r²SCAN predicts that orthorhombic LiCd₂InS₄ in Pmn2₁, orthorhombic has a magnetic moment per atom of 0.00 Bohr magnetons per atom.
r²SCAN predicts that rhombohedral Na₂Sb₄O₁₁ in R3̄c, rhombohedral has a magnetic moment per atom of 0.00 Bohr magnetons per atom.
r²SCAN predicts that hexagonal Mn₃Ga₉Ge in P6₃/mmc, hexagonal has a magnetic moment per atom of 0.00 Bohr magnetons per atom.
r2SCAN+rVV10 predicts that L10 NbIr has a magnetic moment per atom of 0.00 Bohr magnetons per atom.